Calculated properties

With LAK on r2SCAN geometries, we obtain for an In atom (bonded to 5 O; to 6 O without the defect; 3.62 Å from the defect) at interstitial H (charge -1; as a hydroxyl; nearest metals Zn at 2.3 Å, In at 2.4 Å, Zn at 2.4 Å, Zn at 2.5 Å and Zn at 2.8 Å) in non-crystalline InGaZnO4 (remark: such values missed their lab check, which had only other elements; a learned potential made the glass; it may ionize in a larger cell; metals trap two of the electrons, and in HSE06 such forms are almost never as stable as charge +1; includes a lasting rearrangement of the glass) a ¹¹⁵In NQCC (C_Q) of -188 MHz.